Computed values

1. Ru (space group P63/mmc), Cl-F pair (Cl off-centre on a vacant Ru site and F off-centre on a vacant Ru site), 96-site supercell, 4.37 Å apart, on lattice sites 4.27 Å apart, sharing no host neighbours, Cl beside 3 Ru, F beside 3 Ru: PBEsol on rescaled r²SCAN geometries (remark: the same calculation in r2SCAN missed its lab check on indium's pairs in Cu and Ag; may include binding to the vacancies beside the guests) binding energy (positive if they attract) 0.007 eV